r2SCAN+rVV10 gives a 5-atom Pt cluster on CH3-terminated Si(111), with one CH3 per top-layer Si atom (lowest-energy structure found, unreacted with the surface) (remark: this method missed its lab check; includes a change of depth between the clusters; a larger cell may hold a lower, longer shape; rests on an intact structure that is metastable against reacting with the surface) an energy to split into adsorbed clusters of 3 and 2 atoms of 2.34 eV.